DFT results

γ-Si3N4 (Fd-3m) by PW91 => computed smallest direct gap 3.464 eV; vs expt.: band gap 4.8 eV (c (cubic))
alpha-quartz BeF2 (P3121) by PBE => computed smallest direct gap 8.386 eV
Al$_3$P$_2$As (P3m1), uniaxial strain ∥ [0001]: -2.4% by PBEsol => computed smallest direct gap 2.147 eV
Ca2ZrTiO6 (P4/mmm), on the lattice of Sr2ZrTiO6 by PBEsol => computed smallest direct gap 1.903 eV
GaBO$_2$S (Ima2), under +1.2% shear between [010] and [001] by HSE06@PBE => computed smallest direct gap 3.394 eV
BiSbSe$_3$ (Cm) by HSE06@PBE => computed smallest direct gap 0.538 eV
gamma-CuBr, uniaxial strain ∥ [111]: +2% by HSE06 => computed smallest direct gap 1.638 eV; vs expt.: unstrained CuBr (zincblende, F-43m): band gap 2.98 eV
HfGeO$_4$ (Cmmm) by PBE0@PBE => computed smallest direct gap 3.974 eV
RbCa$_4$AsO$_3$ (P$\bar{6}$m2), uniaxial [0001] strain of +1.6%, laterally clamped by HSE06@PBE => computed smallest direct gap 2.399 eV
Zn$_4$S$_3$Se (P3m1) by PBE => computed smallest direct gap 1.675 eV
magnesium zinc selenide (MgZn$_5$Se$_6$) (P3m1), under biaxial strain of +1.6% in the (10$\bar{1}$0) plane, other dimensions fixed by PBE => computed smallest direct gap 1.644 eV
silver tantalum niobium oxide (Ag$_2$TaNbO$_6$) (R3), ε$_{biax}$ = -1% in the (0001) plane by rev-vdW-DF2 => computed smallest direct gap 1.847 eV